DFT results

Task: estimate the r²SCAN+rVV10//rev-vdW-DF2 result for the reaction CH2C* → CHC* + H* on Si-terminated NbSi2(10-12) (remark: the same calculation in rev-vdW-DF2 missed its lab check).
Answer: reaction barrier measured from the adsorbed reactant 0.75 eV

Task: estimate the HSE06+rVV10 on r²SCAN+rVV10 geometries result for one Ir atom on free-standing monolayer h-BN with a six-atom hole (one ring) whose 6 rim atoms each carry one H (remark: the same calculation in r2SCAN+rVV10 missed its lab check; a lower state that displaces an atom of the sheet isn't counted).
Answer: E<sub>sheet</sub> + E<sub>free</sub> atom − E<sub>sheet</sub>+atom at the most stable site 1.14 eV and relative energy of the deepest site (zero: adatom on pristine sheet) -0.24 eV

Q: What does r2SCAN give for an Ru atom dissolved interstitially in amorphous La<sub>2</sub>Si<sub>2</sub>O<sub>7</sub> (charge +2, mean over cells) (remark: not checked against measurements; a learned potential made the glass)?
A: The barrier for 10 Å migration out of its deepest site is 2.81 eV.

Task: estimate the HSE06 result for Se at the C position in 4H-SiC in P6<sub>3</sub>mc (in its lowest form at each charge) (remark: not checked against measurements).
Answer: change in defect formation energy at -1.5% volumetric strain under hydrostatic deformation, charge state +2, Fermi level at the VBM 286 meV, change in defect formation energy at +1.5% volumetric strain under hydrostatic deformation, charge state +2, Fermi level at the VBM -279 meV, strain-induced shift in formation energy under -2% in-plane biaxial strain on (001), q = +2, E<sub>F</sub> = E<sub>VBM</sub> 880 meV, strain-induced shift in formation energy under +2% in-plane biaxial strain on (001), q = +2, E<sub>F</sub> = E<sub>VBM</sub> -492 meV, ΔE<sub>form</sub> (-1% strain, uniaxial stress ∥ [100], q = +2, E<sub>F</sub> at VBM, most stable orientation) 274 meV and ΔE<sub>form</sub> (+1% strain, uniaxial stress ∥ [100], q = +2, E<sub>F</sub> at VBM, most stable orientation) -65 meV

Q: What does r²SCAN on r²SCAN+rVV10 geometries give for a surface O atom (bonded to H and In; accepting an H bond from O; 0.1 Å above the adsorbate-free surface's top heavy atom) beside intact adsorbed pyridine on OH-terminated amorphous InGaZnO<sub>4</sub> (6.9 OH nm⁻²) (coverage 0.86 per nm²) (remark: one small patch, and a learned potential made the glass; the surface is metastable, as it has a lower form; a bond of the surface opens)?
A: The Bader charge on O in the ground state is -1.25 e and the Bader charge of O with the core hole (hole charge included) is -0.75 e.

Task: estimate the ωB97M-V//ωB97X-D3(BJ) result for gaseous Pt(MeCp)Me (name: methyl(methylcyclopentadienyl)platinum) (remark: a ground state's spin is unsure).
Answer: E(cation, optimized) − E(cation, neutral geometry) -0.70 eV and anion relaxation energy, E(rearranged minimum) − E(neutral geometry) -0.47 eV

Q: What does a collision-limit estimate on PBE0-D3(BJ) give for the gas-phase reaction MgCp(OSiMe3) → MgCp + OSiMe3 (remark: not checked against measurements)?
A: The log10 of an upper bound on the high-pressure rate constant in s⁻¹ at 200 °C is -31.3, the log10 of an upper bound on the high-pressure rate constant in s⁻¹ at 300 °C is -22.4 and the log10 of an upper bound on the high-pressure rate constant in s⁻¹ at 400 °C is -16.2.

Q: What does rev-vdW-DF2 give for Ti adatom defect on a suspended 1T-HfS<sub>2</sub> monolayer (remark: not checked against measurements)?
A: The charge-neutral formation energy, hcp Ti reference is 0.60 eV.

Task: estimate the DLPNO-CCSD(T)/CBS//B3LYP-D4 plus ωB97M-V/SMD solvation result for the aqueous oxidation of the Si-Si bond of SiH2(OH)-SiH2BH3⁻ (a cluster model of boron-doped silicon) by HO2⁻ (3 further explicit waters, etchant at 1 mol/L, multistep oxidation) (remark: this method missed its lab check; continuum solvation is poor at so high a charge).
Answer: Gibbs free energy of association of the separated reactants into the reactant complex at 25 °C 4.8 kJ/mol, relative Gibbs energy of TS1 (Si-O formation, 25 °C, separated reactants taken as zero) 35.5 kJ/mol, ΔG(INT) vs. separated reactants (adduct, 25 °C) 19.5 kJ/mol, ΔG‡ of TS2 for Si–O formation with Si–Si cleavage, O–O cleavage and H transfer at 25 °C, measured from the separated reactants 41.4 kJ/mol and Gibbs free energy of the product complex relative to the separated reactants at 25 °C -533.8 kJ/mol

Q: What does harmonic transition-state theory on RPBE//rev-vdW-DF2 give for the reaction Ru(C2H5)Cp(CO)2* + O* → Ru(cyclo[CCHCHCHCH])(C2H5)(CO)2* + OH* on Ru(10-11) (remark: a ligand is bound by another atom than usual; a pose with a barely broken bond is lower)?
A: The lg(k<sub>rev</sub>/s⁻¹) at 300 °C, site-normalised, unit coverages is -1.0.

Task: estimate the r²SCAN-D4//ωB97X-D3(BJ) result for the gas-phase dissociative electron attachment e⁻ + Zr(OMe)4(NH3) → Zr(OMe)3(NH3)⁻ + OCH3 (remark: not checked against measurements).
Answer: thermochemical threshold at 0 K 4.43 eV

Task: estimate the r²SCAN-D4//ωB97X-D3(BJ) result for the gas-phase dissociative ionization e⁻ + Mo(cod)(CO)4 → Mo(cod)(CO)3 + CO⁺ + 2 e⁻ (cod: 1,5-cyclooctadiene) (remark: not checked against measurements).
Answer: thermochemical threshold at 0 K 15.45 eV

Q: What does r²SCAN+rVV10//rev-vdW-DF2 give for the reaction CHCC* → CCC* + H* on Si-terminated ZrSi2(021) (axes c < a < b) (remark: not checked against measurements)?
A: The ΔE<sub>rxn</sub> (species adsorbed separately) is 0.39 eV.

Task: estimate the B2GP-PLYP-D3(BJ)//ωB97X-D3(BJ) result for the gas-phase electron-impact dissociative ionization e + TiCl<sub>2</sub>Br<sub>2</sub> → TiClBr<sub>2</sub>⁺ + Cl + 2e (remark: not checked against measurements).
Answer: thermochemical threshold at 0 K 12.54 eV

Q: What does transition-state theory on r²SCAN+rVV10 give for MoO2Cl2 adsorbed on a full inhibitor layer of aniline (bound by aniline → C6H6N* + H*; 1.4 per nm²) on dried amorphous SiO<sub>2</sub> surface exposing strained Si sites (free OH density 1.4 nm⁻²) (1.45 nm² cell, gas at 10 Pa) (remark: not checked against measurements; one patch of a glass that a learned potential made; the slab has a lower form; with estimated vibrations)?
A: The log10 of the equilibrium fractional coverage by the intact molecule at 400 °C, ignoring reactions is -8.8.

Q: What does r²SCAN-D4//ωB97X-D3(BJ) give for the gas-phase ion-pair formation e⁻ + CoCl2(py) → CoCl(py)⁺ + Cl⁻ + e⁻ (py: pyridine) (remark: not checked against measurements)?
A: The thermochemical threshold at 0 K is 7.15 eV.

Task: estimate the r²SCAN with HSE06 band edges result for Fe on Si's site in beta-Si3N4 in P63/m (with the pure elements as reservoirs) (remark: not checked against measurements).
Answer: E<sub>form</sub> (E<sub>F</sub> at midgap) 3.31 eV and most stable charge state with the Fermi level at midgap -1 e

Q: What does r2SCAN give for a Ga atom (bonded to 5 O; 3.14 Å from the defect) at interstitial H (charge +1; as a hydroxyl; nearest metals Zn at 2.4 Å, In at 2.5 Å, In at 2.8 Å, Ga at 2.9 Å and Zn at 2.9 Å) in a-In–Ga–Zn–O with cation ratio In:Ga:Zn = 1:3:2 (remark: such values missed their lab check; a learned potential made the glass; the sign means little, as η is near 1)?
A: The NQCC C_Q for Ga-71 is 19.4 MHz and the quadrupolar asymmetry is 1.

Task: estimate the scalar-relativistic CCSD(T) result for an isolated pair of neutral Rh and Os atoms (lowest electronic state found, classical scattering by the repulsive part of the potential, by centre-of-mass energy) (remark: not checked against measurements; less sure, as one determinant describes the pair poorly).
Answer: MTCS at 100 eV 4.83 Å²

Q: What does ωB97M-V/SMD//B3LYP-D4 give for the aqueous cleavage of the Si-Sn bond of SiH2(OH)-SnH3 (a cluster model of SiGeSn) by OH⁻ (3 further explicit waters, etchant at 1 mol/L, associative path) (remark: this method missed its lab check)?
A: The Δ‡G at 25 °C (greatest increase from the reactants or any preceding local minimum) is 52.9 kJ/mol, the log10 of the reaction rate per bond in 1/s from the Eyring equation at 25 °C with 1 M etchant is 3.5 and the log10 of the bimolecular Eyring rate constant per bond (L mol⁻¹ s⁻¹, 25 °C, dilute limit) is 6.3.

Q: What does ωB97M-V//ωB97X-D3(BJ) give for gaseous SiFClI2 (name: chlorofluorodiiodosilane)?
A: The E(cation, optimized) − E(cation, neutral geometry) is -0.43 eV and the anion energy change on optimisation from the neutral molecule's geometry is -1.36 eV.

Q: What does HISS give for Bi at the In position in bixbyite In<sub>2</sub>O<sub>3</sub> (on the In site with 6 O neighbours at a mean 2.19 Å, net spin 0 μB at charge +2 and 1 μB at charge +1, in a metastable form at charge +2) (remark: the host also self-traps holes; such values missed their lab check)?
A: The vertical PL energy, valence band hole captured by the defect at q = +1 is 1.09 eV.

Task: estimate the harmonic transition-state theory on r²SCAN+rVV10//rev-vdW-DF2 result for CH<sub>3</sub>OH* → CH<sub>3</sub>O* + H* on Mo(321) (remark: the same calculation in rev-vdW-DF2 missed its lab check on barriers).
Answer: log₁₀ of the forward rate constant k<sub>f</sub> (s⁻¹) at 200 °C 10.9, log₁₀ of the forward rate constant k<sub>f</sub> (s⁻¹) at 300 °C 11.3, log₁₀ of the forward rate constant k<sub>f</sub> (s⁻¹) at 400 °C 11.6, lg(k<sub>rev</sub>/s⁻¹) at 300 °C, site-normalised, unit coverages -5.9 and reactive sticking coefficient at 300 °C (log10) 0.0

Task: estimate the TASK on r²SCAN+rVV10 geometries result for a ferroelectric o-phase (Pca21) Hf<sub>0.5</sub>Zr<sub>0.5</sub>O<sub>2</sub> (001) layer between two grounded Mo (110) contacts (8 cation planes thick, ordered alloy, bcc Mo strained to fit the film, single domain, polarization counted from cubic fluorite, with Si in place of all the outermost cations at its top interface, polarized away from the top interface) (remark: the same calculation in HSE06 missed its lab check).
Answer: conduction-band offset from the electrode Fermi level (P away from the interface) 1.77 eV, n-type Schottky barrier with polarisation pointing towards the interface 1.79 eV, E<sub>F</sub> − E<sub>V</sub> at the interface that the polarisation points away from 3.61 eV and depth of the valence-band maximum below the electrode Fermi level (P toward the interface) 3.59 eV